DFT results

Task: estimate the r2SCAN+rVV10 result for a two-dimensional crystal of MnPtSe4 (C2/m, No. 12) (2 layers) (remark: not the ground state).
Answer: work function 5.39 eV

Q: What does GGA-PBEsol give for a (001) film of CaNiIn2 (about 8 Å thick, with Al for the outermost In)?
A: The work function is 4.00 eV.

Task: estimate the HSE result for the (10-10) face of YNi2CuGa4 (R-3m, No. 166) (3.5 Å film) (remark: doubtful: the cells may differ in a second way, such as a distortion that only some of them made, so their differences needn't come from the stated change).
Answer: work function 4.15 eV

Q: What does LDA give for the (100) face of Rh3In (Pmmn, No. 59) (4.5 Å film)?
A: The work function is 5.09 eV.